Compound, System, Method, Remark, A_iso(¹¹⁵In) [MHz], ¹¹⁵In HFCC (smallest-magnitude principal component) [MHz], ¹¹⁵In hyperfine coupling tensor principal component (intermediate in magnitude) [MHz], Principal value of A(¹¹⁵In) with the largest magnitude [MHz]
"amorphous multicomponent oxide with In, Ga and Zn cations in a mole ratio of 3:1:2", "In atom (neighbours O at 2.07, 2.10, 2.14 and 2.22 Å; nearest metal Zn at 3.23 Å; 2.11 Å from the defect) at an O vacancy (charge +1; the missing O was bonded to 2 In and 1 Ga; nearest metals Ga at 1.7 Å, In at 2.1 Å, In at 2.4 Å, Ga at 3.4 Å and Zn at 3.5 Å)", r2SCAN, not checked against measurements; a learned potential made the glass; this method's Ga and In couplings were 30 to 70% too small in two measured radicals; the isotropic part lacks core polarization; this form is never the stable one in HSE06, 867, 842, 843, 916
a-InGaZnO4 (cooling rate 3 K/ps), "In atom (neighbours O at 2.05, 2.11, 2.17, 2.18 and 2.25 Å; nearest metal Zn at 3.09 Å; 4.02 Å from the defect) at interstitial H (charge 0; as H on metal; nearest metals In at 2.0 Å, Ga at 2.1 Å, Ga at 2.7 Å, Ga at 2.7 Å and In at 2.8 Å)", HSE06 on r²SCAN geometries, a learned potential made the glass; the structure isn't a minimum in HSE06; this method's Ga and In couplings were 30 to 70% too small in two measured radicals; the isotropic part lacks core polarization; this form is never the stable one in HSE06, -19.9, -18.9, -20.2, -20.6